Calculations on a neutral N vacancy defect (Vac_N) in willemite-II Si3N4 (supercell of 28 atoms) with RPBE yield a M_tot per cell of 1 μB and a maximum spin magnetic moment on a single atom of 0.197 μB.
With PBE, we obtain for a W4Cr(0001) slab (space group R-3m, rhombohedral) (thickness t = 4.5 Å) a surface energy of 3.6 J/m².
Calculations on a (0001) film of CaMg2Sb2 (about 8 Å thick, with Pb for the outermost Mg) with HSE06@PBE (remark: doubtful: the step to a band edge, which was taken from another method's bands, may not hold here) yield an electron affinity (EA) of 3.1 eV.
Calculations on Al2PAs (space group Pmn2_1, orthorhombic) with r²SCAN yield a calculated maximum gap around the Fermi energy of 1.718 eV and a calculated HOMO-LUMO gap of 1.718 eV.
With PBE+D3(BJ), we obtain for the (100) surface of α-cristobalite SiO2 (space group P41212) (5.0 Å film) an ionisation energy of 8.6 eV. When SiO2 (amorphous) is measured, the ionisation energy is 9.4 eV.
Calculations on a sheet of MoS2 with HSEsol yield an electron affinity (EA) of 4.3 eV.
With r²SCAN, we obtain for A15 Nb3Ge a density of states N(E) averaged over approximately E_F ± 0.4 eV of 1.062 states/eV per atom.
With r²SCAN, we obtain for ZnCdAl4Se8 (space group C2, monoclinic) an electron effective mass of 0.21 m_0.
With PBEsol, we obtain for an Ag2S(100) slab (space group Cmcm, orthorhombic) (thickness t = 4.6 Å) a calculated energy gap of 2.1 eV. In the lab, bulk Ag2S (α, monoclinic) shows a band gap of 1.0 eV (298 K, approximate).
With r²SCAN, we obtain for RuNiSi4 (space group C2/m, monoclinic) a density of states N(E) averaged over approximately E_F ± 0.4 eV of 0.248 states/eV per atom.
Calculations on Mo3C2P (space group R32, rhombohedral) with PBE yield a cell parameter a of 5.283 angstrom and a c of 8.849 angstrom.
With LDA, we obtain for LaY3Al8 (space group P-4m2, tetragonal) a density of states N(E) averaged over approximately E_F ± 0.4 eV of 0.538 states/eV per atom.
With PW91, we obtain for an orthorhombic perovskite SrZrO3(100) slab (space group Pnma, orthorhombic) (thickness t = 8.7 Å) an electron affinity (EA) of 2.0 eV.
With LDA, we obtain for KRbSn2O3 (space group R-3m, rhombohedral) (remark: doubtful: the cell and its end members may not have kept one structure) a ΔH_mix relative to Rb2Sn2O3 (R-3m) and K2Sn2O3 (R-3m) of 2.685 meV per atom.
Calculations on Mg5Al2Zn (space group Amm2) with PBEsol (remark: doubtful) yield a ΔH_mix relative to Mg5Al3 (Amm2) and Mg5Zn3 (Amm2) of 9.736 meV per atom.
With PBE, we obtain for a neutral interstitial Li atom (Li_i) in Si (space group P-1, triclinic) (32-atom cell, μ_i = μ_i(pure element)) (remark: doubtful: it includes the strain energy of another functional's geometry) a defect formation enthalpy ΔH_f of -0.1 eV.
Calculations on Bi at the Sn position (Bi_Sn) (site 2 of 2) in Sn2GeSiO8 (space group Pmmm, orthorhombic) (1 out of 8) with PBEsol+D3(BJ) (remark: doubtful: it includes the strain energy of another functional's geometry) yield a substitutional energy of 3.3 eV.
With WC, we obtain for Sb at the Se position (Sb_Se) in rhombohedral AgBiSe2 (space group R-3m, rhombohedral) (25% Sb substitution) a calculated HOMO-LUMO gap of 0.000 eV.
With PBE, we obtain for a (110)-oriented film of TiNiGe2 (around 10 Å in thickness, indices relative to the ordered structure's axes, outermost Ni exchanged for Pt) a mean distance to the closest neighbouring atom of 2.481 angstrom, a thickness excluding van der Waals radii of 8.148 angstrom and a nearest-neighbour separation between a substitutional atom and the host film of 2.516 angstrom.
Calculations on chalcopyrite MgSnAs2 (space group I-42d) with SevenNet-0 (machine-learned potential) yield an E_form of -0.3 eV per atom.
Calculations on Sn at the In position (Sn_In) in Al3In (space group R-3m, rhombohedral) (doped with 25% tin and biaxially strained by -1.5% in the (111) plane) with PBE (remark: doubtful: differences from other cells or methods may come from unequal k-meshes, smearings or other settings) yield a c of 7.592 angstrom, an average of the 12 shortest interatomic distances from the doping site of 3.011 angstrom and a relative variation of the volume per atom of 1.741 %.
Calculations on an AgInSn(11-20) slab (space group P3m1, trigonal) (thickness t = 6.7 Å) with LDA yield a work function φ of 4.1 eV.
With HSE06@PBE, we obtain for a freestanding sheet of NaLiNb2Br12 (space group Pc, monoclinic) (2 monolayers) a calculated direct band gap of 2.775 eV.
With PBE, we obtain for a WMo(100) slab (space group Cmmm, orthorhombic) (thickness t = 6.4 Å) a density of states N(E) averaged over approximately E_F ± 0.2 eV of 1.256 states/eV per atom.